formula	symmetry	theory	bulk resistivity at room temperature [micro-ohm cm]
tetragonal BaRuIrAs$_2$	I-4m2	DFT (PBEsol)	46.6